Simulation summary

Within r2SCAN+SOC, monoclinic SnSTe in C2 is found to have a near-Fermi-level density of states (DOS, window half-width ≈ 0.4 eV) of 0.247 states/eV per atom.